{"compound": "ordered AlAs0.5Sb0.5", "space_group": "P3m1", "method": "PET-OMat-S+D3(BJ) (machine-learned potential)", "heat of formation [eV atom⁻¹]": -0.2}
{"compound": "Ir2PtNiGe4", "space_group": "Pm", "method": "GGA-PBE", "remark": "doubtful: it includes the strain energy of another functional's geometry", "heat of formation [eV atom⁻¹]": -0.4}
{"compound": "La2RuAlO6", "space_group": "I4/m", "method": "BLYP", "remark": "doubtful: it includes the strain energy of another functional's geometry", "heat of formation [eV atom⁻¹]": -2.8}
{"compound": "As4O3S3", "space_group": "C2", "method": "PBE+D3(BJ)", "heat of formation [eV atom⁻¹]": -0.6}
{"compound": "Fe2PtNi2", "space_group": "R-3m", "method": "GGA-PBE", "remark": "doubtful: it includes the strain energy of another functional's geometry", "heat of formation [eV atom⁻¹]": 0.0}
{"compound": "Bi2YAlO6", "space_group": "P4/mmm", "method": "r²SCAN", "heat of formation [eV atom⁻¹]": -1.9}
{"compound": "ordered Ta0.5Nb0.5P", "space_group": "Pmm2", "system": "Pmm2 ordered phase, 25% dissimilar pairs", "method": "LAK", "remark": "doubtful: it includes the strain energy of another functional's geometry", "heat of formation [eV atom⁻¹]": -1.0}
{"compound": "novgorodovaite (CaCH2O3Cl)", "method": "SevenNet-0 (machine-learned potential)", "heat of formation [eV atom⁻¹]": -1.7}
{"compound": "HfSn3O8", "space_group": "Amm2", "method": "SevenNet-l3i5 (machine-learned potential)", "heat of formation [eV atom⁻¹]": -2.0}
{"compound": "InGaAlP3", "space_group": "P3m1", "method": "r²SCAN", "heat of formation [eV atom⁻¹]": -0.5}
{"compound": "InSc3Al2N6", "space_group": "P3m1", "method": "DFT-LDA", "remark": "doubtful: it includes the strain energy of another functional's geometry", "heat of formation [eV atom⁻¹]": -1.5}
{"compound": "ordered Hf0.5Ti0.5NbN2", "space_group": "P2/m", "method": "GGA-PBEsol", "heat of formation [eV atom⁻¹]": -1.6}
{"compound": "tetragonal SrSnO3", "space_group": "I4/mcm", "method": "GGA-PBEsol", "heat of formation [eV atom⁻¹]": -2.3}
{"compound": "MgYAuSn", "space_group": "F-43m", "method": "DFT-LDA", "remark": "doubtful: it includes the strain energy of another functional's geometry", "heat of formation [eV atom⁻¹]": -0.6}
{"compound": "AlB3N4", "space_group": "Imm2", "method": "SevenNet-0 (machine-learned potential)", "remark": "doubtful: it includes the strain energy of another functional's geometry", "heat of formation [eV atom⁻¹]": -0.9}
{"compound": "Ta2I", "space_group": "C2/m", "method": "r²SCAN", "heat of formation [eV atom⁻¹]": 0.5}
{"compound": "GeCSi2O8", "space_group": "C2", "method": "GGA-PBE", "heat of formation [eV atom⁻¹]": -1.9}
{"compound": "ordered Cd0.5Zn0.5WO4", "space_group": "P2", "method": "r²SCAN", "remark": "doubtful: it includes the strain energy of another functional's geometry", "heat of formation [eV atom⁻¹]": -2.1}
{"compound": "Si3GeN4SeO", "space_group": "P1", "system": "P1 ordered phase, 42% dissimilar pairs", "method": "MACE-MPA-0 (machine-learned potential)", "heat of formation [eV atom⁻¹]": -1.0}
{"compound": "Ba2ZrTiO6", "space_group": "P4/mmm", "method": "MACE-MPA-0 (machine-learned potential)", "heat of formation [eV atom⁻¹]": -3.3}
{"compound": "PbSi9", "space_group": "C2", "method": "PW91", "remark": "doubtful: it includes the strain energy of another functional's geometry", "heat of formation [eV atom⁻¹]": 0.4}
{"compound": "Bi2InSbTe6", "space_group": "R3m", "method": "PBE+D3(BJ)", "heat of formation [eV atom⁻¹]": -0.2}
{"compound": "TaWSSe3", "space_group": "P3m1", "method": "PBE+D3(BJ)", "heat of formation [eV atom⁻¹]": -0.8}
{"compound": "In8P7As", "space_group": "Fmm2", "method": "GGA-PBEsol", "heat of formation [eV atom⁻¹]": -0.2}